First-principles data

adsorbed SiClI<sub>3</sub> on Si-terminated tetragonal MoSi<sub>2</sub>(112) by detailed balance with unit sticking on rev-vdW-DF2 (remark: this method missed its lab check on binding energies; an adsorbate has partly split) → log10 of the desorption rate constant in s⁻¹ (200 °C) -4.0, log10 of the desorption rate constant in s⁻¹ (300 °C) -0.5, log10 of the desorption rate constant in s⁻¹ (400 °C) 1.9
Al on Ti's site in a stack of amorphous Al2O3 between TiN(001) electrodes with 5.2 more O per nm², 2.0 Å from the electrode's outer plane at interface 1, at a site bonded to 5 N + 1 O, 8.6×10¹³ per cm² by HSE06 hybrid DFT (remark: one site in one model; the defect moves or rebonds away from this site; includes another atom's leaving its site) → Bader charge of the Al atom 2.58 e
pseudomorphic Al on Ag(111), 3 monolayers by r2SCAN+rVV10 → work function 4.04 eV, shortest distance from the first layer to substrate Ag 2.74 Å, Bader charge per atom of the first layer 0.40 e, magnitude of the top layer's Hirshfeld spin moment per atom 0.00 μB
beta-Si<sub>3</sub>N<sub>4</sub>, vacancy on the Si sublattice, lowest-energy structure taken separately for each charge by HSE06 hybrid DFT (remark: not checked against measurements) → relaxation volume (charge -1, Fermi level at the valence band top) -1.4 Å³, relaxation volume (charge -1, Fermi level at the conduction band bottom) -3.6 Å³
a-InGaZnO<sub>4</sub>, reaction Zn-O + H2O → Zn-OH + H-O of one molecule with one Zn-O bond, at one 2.05 Å bond picked for a low transition state, with the attacked Zn bonded to 4 O, and the leaving O to 2 Ga and 2 Zn at angles of 99°, 113° and 126° to the bond, at the transition state by r2SCAN+rVV10 (remark: a learned potential made the glass; other bonds change too) → distance from the attacked Zn to the leaving O 2.97 Å, distance from the attacked Zn to the molecule's O 1.89 Å, distance from the molecule's O to the transferred H 1.45 Å, distance from the leaving O to the transferred H 1.04 Å
superlattice intrinsic stacking fault on (1 1 1) with displacement vector 1/3[-1 -1 2] in L12 Al3Li by r2SCAN meta-GGA → excess volume per area 0.02 Å, shortest Li-Li distance 4.00 Å, shortest Li-Al distance 2.83 Å, shortest Al-Al distance 2.81 Å
N_O defect in a-In-Ga-Zn-O with a cation ratio of In:Ga:Zn = 2:2:1, charge -1, as a nitride ion, with N bonded to In at 2.05 Å, Zn at 2.07 Å, In at 2.08 Å, In at 2.12 Å by r2SCAN meta-GGA (remark: a learned potential made the glass) → highest harmonic wavenumber of the defect's atoms, with the host held 658 cm-1, Bader charge of that N -1.49 e
the asymmetric 67° grain boundary (-1 3 -1)/(-2 0 1) in C54 TiSi2, with a the shortest axis and c the longest by r2SCAN + Landauer transport (remark: this method missed its lab check on pure metals' clean boundaries; a form of nearly equal energy has another resistance) → specific resistance 2.03 fΩ m², mean electron reflection probability (incident from the (-1 3 -1) grain) 55.1 %, mean electron reflection probability (incident from the (-2 0 1) grain) 58.2 %, Landauer conductance per area 0.2792 ×10¹⁵ S/m²
free pair of neutral neon and chlorine atoms, lowest-energy state found, classical scattering from the repulsive branch, Ne incident on Cl at rest, as a function of laboratory energy by scalar-relativistic r2SCAN (remark: not checked against measurements) → nuclear stopping cross section (at 157 eV) 168 eV Å², nuclear stopping cross section (at 471 eV) 286 eV Å², nuclear stopping cross section (at 1569 eV) 436 eV Å², nuclear stopping cross section (at 4708 eV) 518 eV Å²
gaseous PtHCl3(CO) by ωB97X-D3(BJ) → dipole moment 4.11 D
oxygen vacancy in amorphous indium–gallium–zinc oxide (In:Ga:Zn atomic ratio 4:1:1), 174-atom supercell, sample 4 by DD-PBE0 (remark: a learned potential made the glass; not checked against measurements; corrected for the glass's own relaxation) → transition level below conduction band (+2/0, between each charge's most stable site) -0.46 eV
tetragonal SrTiO<sub>3</sub>, vacancy on the O sublattice paired with a vacancy on the Sr sublattice, charge state +1, S = 1/2, at the O site coordinated by 4 Sr and 2 Ti at an average distance of 2.49 Å, approximately C1 symmetry by r2SCAN on HSE06 geometries (remark: this charge is never the stable one; some of the distortion may be the host's own) → net spin on all the O atoms 1.07 electrons, net spin on all the Sr atoms -0.01 electrons, net spin on all the Ti atoms -0.06 electrons
gas-phase reaction TiCl3(OtBu) → TiCl2(OtBu) + Cl by a collision-limit estimate on CCSD(T)//PBE0-D3(BJ) (remark: not checked against measurements) → log10 of an upper bound on the high-pressure rate constant in s⁻¹ (200 °C) -25.7, log10 of an upper bound on the high-pressure rate constant in s⁻¹ (300 °C) -18.2, log10 of an upper bound on the high-pressure rate constant in s⁻¹ (400 °C) -12.9
a-Al<sub>2</sub>O<sub>3</sub> (7.2 OH/nm²), reaction PhCOOH → C7H5O2* + H* (by O-H scission; PhCOOH = benzoic acid), A = 1.11 nm² per cell by optB88-vdW//r2SCAN+rVV10 (remark: r2SCAN+rVV10 missed its lab check on barriers; one patch of a glass that a learned potential made; other bonds change too; the slab has a lower form) → transition-state energy (relative to the separated reactants) -1.29 eV
isolated Mo adatom on Cu(111) with 25% Zr in the top layer by r2SCAN+rVV10 (remark: the added element's arrangement is assumed) → distance to the nearest Cu atom (at its lowest site) 2.32 Å, height above the clean surface's outermost atom (at its lowest site) 1.33 Å, Bader charge (at its lowest site) -0.35 e, magnitude of its Hirshfeld spin moment (at its lowest site) 0.08 μB
YAG (Y3Al5O12) (Ia-3d), Ti on Y's site by HSE06 hybrid DFT (remark: this method missed its lab check on levels) → zero phonon line (electron capture at charge +1) 3.34 eV, relaxation energy (electron capture at charge +1) 1.21 eV, mean phonon energy (electron capture at charge +1) 74 meV, lower bound on the Huang Rhys factor (electron capture at charge +1) 16.3, classical barrier to nonradiative capture (electron capture at charge +1) 0.94 eV, emission peak if radiative (electron capture at charge +1) 2.13 eV
Σ9 (111)/(-1-15)[1-10] asymmetric tilt grain boundary in bcc Nb by r2SCAN meta-GGA → shortest Nb-Nb distance 2.53 Å
dissociative ionization of gaseous BH(AsH<sub>3</sub>) to BH⁺ + AsH<sub>3</sub> + 2e⁻ by electron impact by CCSD(T)//ωB97X-D3(BJ) (remark: not checked against measurements; a ground state's spin is unsure; a species has a lower, rearranged form; the neutral has a lower form) → thermochemical threshold energy at 0 K 9.96 eV
amorphous 1:1:4 indium-gallium-zinc oxide, O atom (bonded to 1 In, 1 Ga and 2 Zn; 2.85 Å from the defect) at interstitial H (charge +1; as a hydroxyl; nearest metals Zn at 2.3 Å, Ga at 2.4 Å, Ga at 2.7 Å, Zn at 2.8 Å and Zn at 3.2 Å) by r2SCAN meta-GGA (remark: such values missed their lab check; a learned potential made the glass; includes a lasting rearrangement of the glass) → quadrupole coupling C_Q of ¹⁷O -2.29 MHz, field-gradient asymmetry η 0.53
amorphous Ga<sub>2</sub>O<sub>3</sub>, Ga atom (bonded to 5 O at 1.89 to 2.11 Å), pristine, quenched model 3 by HSE06 on r2SCAN geometries (remark: such values missed their lab check; a learned potential made the glass) → quadrupole coupling C_Q of ⁷¹Ga 18.7 MHz
Ca-doped tetragonal (P42/nmc) HfO<sub>2</sub> with Ca on 3.12% of cation sites and compensating vacancies on 1.56% of O sites, zero stress, one Hf<sub>31</sub>CaO<sub>63</sub> special quasirandom structure (SQS) by r2SCAN+rVV10 → mean Bader charge of Ca 1.59 e, mean Bader charge of Hf 2.74 e, mean Bader charge of O -1.37 e
atomic H adsorbed on Si-terminated CoSi2(111) precovered with 4.0 (Cp) per nm², in-plane cell area 1.49 nm² by RPBE//rev-vdW-DF2 (remark: the same calculation in rev-vdW-DF2 missed its lab check on clean surfaces) → formation energy (against H2(g)) -0.33 eV
isolated slab with 6 metal-atom layers built from bulk P42/nmc Hf<sub>0.5</sub>Zr<sub>0.5</sub>O<sub>2</sub> in the (110) orientation, indexed on a 3.6 × 3.6 × 5.2 Å cell, Hf and Zr in alternate planes, at +1.5% biaxial strain, bare, held to its symmetry by PBEsol on r2SCAN+rVV10 geometries (remark: not checked against measurements; keeps its phase only while its symmetry is held) → surface energy (mean of both faces, relative to the equally strained crystal) 1.95 J/m2, energy relative to the bulk monoclinic (P21/c) phase without strain 677.9 meV per cation, magnitude of the difference between its faces' vacuum levels 0.00 eV
reaction Ti(CH3)Cl3(g) + 4 Al(CH3)3(g) + 7/2 H2(g) → TiAl(s) + 3 Al(CH3)2Cl(g) + 7 CH4(g) by rev-vdW-DF2 (remark: this method missed its lab check, putting depositions too far uphill) → electronic reaction energy -5.50 eV, reaction free energy with each gas at 1 bar (200 °C) -5.22 eV, reaction free energy with each gas at 1 bar (300 °C) -5.29 eV, reaction free energy with each gas at 1 bar (400 °C) -5.34 eV
amorphous 1:3:6 indium-gallium-zinc oxide, O atom (neighbours Ga at 1.78 Å (which has 4 O), Ga at 1.80 Å (4 O), Zn at 2.16 Å (5 O)), quenched structure 2, no defects, broadening of 1 eV, energy axis shifted so the ZnO peak matches experiment by r2SCAN with half a core hole (remark: such values missed their lab check; a learned potential made the glass) → peak energy of the O K-edge absorption (5th of 5 peaks) 546.1 eV
ScGe (Cmcm, no. 63), (111) single crystal, in-plane transport perpendicular to [1-10], fully diffuse surface scattering (p = 0) by r2SCAN + a Boltzmann size-effect model (remark: not checked against measurements; its bulk resistivity comes from a calculation that missed its lab check) → thin-film resistivity at 295 K (5 nm thick) 62.6 μΩ cm, thin-film resistivity at 295 K (10 nm thick) 49.4 μΩ cm, thin-film resistivity at 295 K (20 nm thick) 42.1 μΩ cm
H<sub>2</sub>* → 2 H* on EtCp-precovered Ru(0001) (1.3 EtCp/nm²), in-plane cell area 1.59 nm² by optB88-vdW//rev-vdW-DF2 (remark: the same calculation in rev-vdW-DF2 missed its lab check on clean surfaces' barriers) → reverse activation barrier from the separately adsorbed products 0.65 eV, energy of the transition state relative to the gas-phase reactant -0.36 eV
solid Zr(C5H5)(NMe2)2Cl, hypothetical molecular crystal built by substitution into the Ti analogue's structure, P21/c, 4 f.u. per primitive cell by r2SCAN-D4//rev-vdW-DF2 (remark: the same calculation in rev-vdW-DF2 missed its lab check on differences between like compounds) → static sublimation energy (no vibrations) 85.4 kJ/mol, sublimation enthalpy at 298 K (estimated as the static energy minus 2RT) 80.5 kJ/mol, D4 dispersion part of the static sublimation energy 50.0 kJ/mol
decomposition of adsorbed Mo(C<sub>2</sub>H<sub>4</sub>)F<sub>4</sub> to adsorbed MoF<sub>4</sub> and adsorbed C<sub>2</sub>H<sub>4</sub> on the Mo(110) surface by rev-vdW-DF2 (remark: this method puts whole depositions too far uphill) → reaction energy (each species adsorbed separately) -0.48 eV
polar Pca2₁ phase of HfO<sub>2</sub> with 3.12 cat.% Y and 3.12 cat.% Nb, zero stress, one Hf<sub>30</sub>YNbO<sub>64</sub> special quasirandom structure (SQS) by r2SCAN meta-GGA (remark: not checked against measurements) → lattice constant a 5.254 Å, lattice constant b 5.036 Å, lattice constant c 5.066 Å
Cu_3 cluster on α-cristobalite SiO<sub>2</sub>(101) (2.4 OSiMe3/nm², 2.4 OH/nm²), most stable structure located, not reacted with the substrate by r2SCAN+rVV10 (remark: this method missed its lab check; may include a change of the surface itself; an atom lies within the surface) → energy per atom relative to the bulk metal 2.19 eV, binding energy per atom against free atoms (positive if bound) 1.95 eV
CH<sub>3</sub>C/ScSi(010) adlayer (Sc/Si-terminated substrate, cell axes c < a < b), in-plane cell area 1.16 nm² by r2SCAN+rVV10//rev-vdW-DF2 (remark: not checked against measurements) → mean formation energy per adsorbate (0.9 per nm², against CH4(g) and H2(g)) 2.20 eV, mean formation energy per adsorbate (1.7 per nm², against CH4(g) and H2(g)) 2.09 eV, mean formation energy per adsorbate (2.6 per nm², against CH4(g) and H2(g)) 2.14 eV, mean formation energy per adsorbate (3.4 per nm², against CH4(g) and H2(g)) 2.13 eV, mean formation energy per adsorbate (4.3 per nm², against CH4(g) and H2(g)) 2.12 eV, mean formation energy per adsorbate (5.2 per nm², against CH4(g) and H2(g)) 2.14 eV